DFT (r2SCAN) gives hexagonal ZrNi₂Sb in #194 a V_zz(Ni) of -2.65 ×10²¹ V/m², an asymmetry parameter of the electric field gradient at Ni of 0.00, a Ni quadrupolar coupling constant C_Q (absolute value) of 10.4 MHz, a frequency of the uppermost Ni NQR line of 5.19 MHz, a V_zz(Zr) of -2.05 ×10²¹ V/m² and an asymmetry parameter of the electric field gradient at Zr of 0.00. DFT (r2SCAN) gives GdCu4In in F-43m a V_zz(Gd) of -0.03 ×10²¹ V/m², a V_zz(Cu) of -5.31 ×10²¹ V/m², an asymmetry parameter of the electric field gradient at Cu of 0.00, a Cu quadrupolar coupling constant C_Q (absolute value) of 28.3 MHz, a frequency of the uppermost Cu NQR line of 14.1 MHz and a V_zz(In) of -0.11 ×10²¹ V/m². DFT (r2SCAN) predicts that Ni5Cu2Zn2 in P-1 has a V_zz(Cu) of 1.63 ×10²¹ V/m², an asymmetry parameter of the electric field gradient at Cu of 0.52, a Cu quadrupolar coupling constant C_Q (absolute value) of 8.67 MHz, a frequency of the uppermost Cu NQR line of 4.53 MHz, a V_zz(Zn) of -1.49 ×10²¹ V/m² and an asymmetry parameter of the electric field gradient at Zn of 0.17. r²SCAN+rVV10 predicts that AlSnSe in R-3m has a V_zz(Al) of -2.02 ×10²¹ V/m², an asymmetry parameter of the electric field gradient at Al of 0.00, an Al quadrupolar coupling constant C_Q (absolute value) of 7.16 MHz, a frequency of the uppermost Al NQR line of 2.15 MHz, a V_zz(Sn) of -3.10 ×10²¹ V/m² and an asymmetry parameter of the electric field gradient at Sn of 0.00. DFT (r2SCAN) predicts that orthorhombic LiMoO₆P in #60 has a V_zz(Li) of -0.08 ×10²¹ V/m², an asymmetry parameter of the electric field gradient at Li of 0.90, a Li quadrupolar coupling constant C_Q (absolute value) of 0.077 MHz, a frequency of the uppermost Li NQR line of 0.044 MHz, a V_zz(Mo) of 9.74 ×10²¹ V/m² and an asymmetry parameter of the electric field gradient at Mo of 0.92. DFT (r2SCAN) predicts that tetragonal Ni₅FeAs in #123 has a V_zz(Fe) of -0.66 ×10²¹ V/m², an asymmetry parameter of the electric field gradient at Fe of 0.00, a V_zz(As) of 2.14 ×10²¹ V/m², an asymmetry parameter of the electric field gradient at As of 0.00, an As quadrupolar coupling constant C_Q (absolute value) of 16.1 MHz and a frequency of the uppermost As NQR line of 8.06 MHz. DFT (r2SCAN) predicts that trigonal Ga₂Mo₃TaC₂ in #156 has a V_zz(Ta) of 10.6 ×10²¹ V/m², an asymmetry parameter of the electric field gradient at Ta of 0.00, a Ta quadrupolar coupling constant C_Q (absolute value) of 813 MHz and a frequency of the uppermost Ta NQR line of 174 MHz. r²SCAN+U+rVV10 gives monoclinic ScFeTlCl₆ in #5 a V_zz(Tl) of -4.90 ×10²¹ V/m², an asymmetry parameter of the electric field gradient at Tl of 0.12, a V_zz(Fe) of 20.3 ×10²¹ V/m², an asymmetry parameter of the electric field gradient at Fe of 0.09, a V_zz(Sc) of -0.21 ×10²¹ V/m² and an asymmetry parameter of the electric field gradient at Sc of 0.82. DFT (r2SCAN) gives Ni3Cu4Ge2 in P-62m a V_zz(Ni) of 3.28 ×10²¹ V/m², an asymmetry parameter of the electric field gradient at Ni of 0.74, a Ni quadrupolar coupling constant C_Q (absolute value) of 12.8 MHz, a frequency of the uppermost Ni NQR line of 6.98 MHz, a V_zz(Ge) of 8.03 ×10²¹ V/m² and an asymmetry parameter of the electric field gradient at Ge of 0.00. DFT (r2SCAN) gives tetragonal Al₂GaTi₂ in #83 a V_zz(Ti) of -3.35 ×10²¹ V/m², an asymmetry parameter of the electric field gradient at Ti of 0.59, a Ti quadrupolar coupling constant C_Q (absolute value) of 20.0 MHz, a frequency of the uppermost Ti NQR line of 4.13 MHz, a V_zz(Al) of 2.22 ×10²¹ V/m² and an asymmetry parameter of the electric field gradient at Al of 0.64. DFT (r2SCAN) gives tetragonal In₄Ni₁₅Zr in #123 a V_zz(Zr) of 1.34 ×10²¹ V/m², an asymmetry parameter of the electric field gradient at Zr of 0.00, a Zr quadrupolar coupling constant C_Q (absolute value) of 5.69 MHz and a frequency of the uppermost Zr NQR line of 1.71 MHz. DFT (r2SCAN) predicts that MnSn3 in Cmce has a V_zz(Mn) of 0.48 ×10²¹ V/m², an asymmetry parameter of the electric field gradient at Mn of 0.69, a Mn quadrupolar coupling constant C_Q (absolute value) of 3.86 MHz and a frequency of the uppermost Mn NQR line of 1.07 MHz. DFT (r2SCAN) gives monoclinic strontium orthosilicate in #11 a V_zz(Si) of -2.48 ×10²¹ V/m² and an asymmetry parameter of the electric field gradient at Si of 0.76. r²SCAN+rVV10 predicts that triclinic C₂₆H₂₀FeN₁₀O₄S₂ in #2 has a V_zz(Fe) of 22.0 ×10²¹ V/m², an asymmetry parameter of the electric field gradient at Fe of 0.38, a V_zz(S) of 20.2 ×10²¹ V/m², an asymmetry parameter of the electric field gradient at S of 0.03, a S quadrupolar coupling constant C_Q (absolute value) of 34.0 MHz and a frequency of the uppermost S NQR line of 17.0 MHz. DFT (r2SCAN) gives orthorhombic AuAgCaBa in #38 a V_zz(Ba) of -1.43 ×10²¹ V/m², an asymmetry parameter of the electric field gradient at Ba of 0.67, a Ba quadrupolar coupling constant C_Q (absolute value) of 8.17 MHz, a frequency of the uppermost Ba NQR line of 4.38 MHz, a V_zz(Ca) of 1.39 ×10²¹ V/m² and an asymmetry parameter of the electric field gradient at Ca of 0.01. DFT (r2SCAN) gives trigonal Pd₃Rh₂Fe₄ in #164 a V_zz(Rh) of -2.20 ×10²¹ V/m² and an asymmetry parameter of the electric field gradient at Rh of 0.02. DFT (r2SCAN) predicts that Ra2Y(BO3)2Cl in P21/m has a V_zz(Y) of 3.24 ×10²¹ V/m², an asymmetry parameter of the electric field gradient at Y of 0.14, a V_zz(Cl) of -1.24 ×10²¹ V/m², an asymmetry parameter of the electric field gradient at Cl of 0.82, a Cl quadrupolar coupling constant C_Q (absolute value) of 2.44 MHz and a frequency of the uppermost Cl NQR line of 1.35 MHz. DFT (r2SCAN) gives W3Ni2N in P4132 a V_zz(N) of 0.73 ×10²¹ V/m², an asymmetry parameter of the electric field gradient at N of 0.00, a N quadrupolar coupling constant C_Q (absolute value) of 0.359 MHz and a frequency of the uppermost N NQR line of 0.269 MHz. DFT (r2SCAN) predicts that rhombohedral RuCoFe₆ in #166 has a V_zz(Co) of 0.04 ×10²¹ V/m², a V_zz(Ru) of -0.28 ×10²¹ V/m², an asymmetry parameter of the electric field gradient at Ru of 0.00, a Ru quadrupolar coupling constant C_Q (absolute value) of 3.10 MHz and a frequency of the uppermost Ru NQR line of 0.930 MHz. DFT (r2SCAN) predicts that HfSe in P-6m2 has a V_zz(Hf) of 6.06 ×10²¹ V/m², an asymmetry parameter of the electric field gradient at Hf of 0.00, a Hf quadrupolar coupling constant C_Q (absolute value) of 494 MHz, a frequency of the uppermost Hf NQR line of 106 MHz, a V_zz(Se) of 4.25 ×10²¹ V/m² and an asymmetry parameter of the electric field gradient at Se of 0.00. DFT (r2SCAN) gives rhombohedral V₂Ca₂SrO₈ in #148 a V_zz(Sr) of -11.3 ×10²¹ V/m², an asymmetry parameter of the electric field gradient at Sr of 0.00, a Sr quadrupolar coupling constant C_Q (absolute value) of 83.0 MHz, a frequency of the uppermost Sr NQR line of 13.8 MHz, a V_zz(Ca) of -2.19 ×10²¹ V/m² and an asymmetry parameter of the electric field gradient at Ca of 0.00. r²SCAN+U predicts that orthorhombic TiCr₄La₄BaO₁₅ in #65 has a V_zz(Ba) of -3.80 ×10²¹ V/m², an asymmetry parameter of the electric field gradient at Ba of 0.14, a Ba quadrupolar coupling constant C_Q (absolute value) of 21.7 MHz, a frequency of the uppermost Ba NQR line of 10.9 MHz, a V_zz(Ti) of -1.50 ×10²¹ V/m² and an asymmetry parameter of the electric field gradient at Ti of 0.66. r²SCAN+rVV10 gives monoclinic Ag₂As₂Se₅ in #12 a V_zz(Ag) of 3.31 ×10²¹ V/m², an asymmetry parameter of the electric field gradient at Ag of 0.00, a V_zz(As) of -14.3 ×10²¹ V/m², an asymmetry parameter of the electric field gradient at As of 0.16, an As quadrupolar coupling constant C_Q (absolute value) of 107 MHz and a frequency of the uppermost As NQR line of 53.8 MHz. DFT (r2SCAN) predicts that Y3Ag2In9 in Immm has a V_zz(Ag) of -1.24 ×10²¹ V/m² and an asymmetry parameter of the electric field gradient at Ag of 0.26. r²SCAN+rVV10 gives monoclinic C₇H₈N₂S in #14 a V_zz(S) of 16.0 ×10²¹ V/m², an asymmetry parameter of the electric field gradient at S of 0.45, a S quadrupolar coupling constant C_Q (absolute value) of 26.8 MHz and a frequency of the uppermost S NQR line of 13.8 MHz. r²SCAN+rVV10 predicts that monoclinic C₂₀H₁₂F₄N₂ in #14 has a V_zz(N) of -8.90 ×10²¹ V/m², an asymmetry parameter of the electric field gradient at N of 0.10, a N quadrupolar coupling constant C_Q (absolute value) of 4.40 MHz and a frequency of the uppermost N NQR line of 3.41 MHz. r²SCAN+U gives tetragonal UKCs₂F₈ in #119 a V_zz(K) of -0.47 ×10²¹ V/m², an asymmetry parameter of the electric field gradient at K of 0.00, a K quadrupolar coupling constant C_Q (absolute value) of 0.689 MHz, a frequency of the uppermost K NQR line of 0.344 MHz, a V_zz(F) of 6.08 ×10²¹ V/m² and an asymmetry parameter of the electric field gradient at F of 0.17. DFT (r2SCAN) gives monoclinic CeSr₃Na₂O₆ in #12 a V_zz(Na) of 0.56 ×10²¹ V/m², an asymmetry parameter of the electric field gradient at Na of 0.29, a Na quadrupolar coupling constant C_Q (absolute value) of 1.40 MHz, a frequency of the uppermost Na NQR line of 0.710 MHz, a V_zz(Ce) of -5.42 ×10²¹ V/m² and an asymmetry parameter of the electric field gradient at Ce of 0.37. DFT (r2SCAN) predicts that rhombohedral RhLuSr₃O₆ in #167 has a V_zz(Sr) of 4.22 ×10²¹ V/m², an asymmetry parameter of the electric field gradient at Sr of 0.11, a Sr quadrupolar coupling constant C_Q (absolute value) of 31.1 MHz, a frequency of the uppermost Sr NQR line of 5.18 MHz, a V_zz(Lu) of -33.1 ×10²¹ V/m² and an asymmetry parameter of the electric field gradient at Lu of 0.00. DFT (r2SCAN) predicts that orthorhombic Rh₃Sr₂ in #64 has a V_zz(Sr) of -4.55 ×10²¹ V/m², an asymmetry parameter of the electric field gradient at Sr of 0.84, a Sr quadrupolar coupling constant C_Q (absolute value) of 33.5 MHz and a frequency of the uppermost Sr NQR line of 5.26 MHz. DFT (r2SCAN) predicts that monoclinic Pr₃AsS₅Cl₂ in #9 has a V_zz(As) of -17.0 ×10²¹ V/m², an asymmetry parameter of the electric field gradient at As of 0.07, an As quadrupolar coupling constant C_Q (absolute value) of 128 MHz and a frequency of the uppermost As NQR line of 64.2 MHz. DFT (r2SCAN) predicts that orthorhombic SnScCuS₄ in #74 has a V_zz(Cu) of -1.55 ×10²¹ V/m², an asymmetry parameter of the electric field gradient at Cu of 0.32, a Cu quadrupolar coupling constant C_Q (absolute value) of 8.23 MHz, a frequency of the uppermost Cu NQR line of 4.18 MHz, a V_zz(Sc) of 1.23 ×10²¹ V/m² and an asymmetry parameter of the electric field gradient at Sc of 0.57.